{"compound": "monoclinic Cs₄Bi₂O₅", "space_group": "Cm", "method": "HSE06", "calculated minimum direct band gap [eV]": 3.93, "bandgap calculated with spin–orbit coupling (SOC) [eV]": 3.85, "calculated spin-orbit-corrected direct band-gap energy [eV]": 3.88}
{"compound": "CaGa2Se4", "space_group": "Fddd", "method": "r2SCAN", "calculated minimum direct band gap [eV]": 2.49}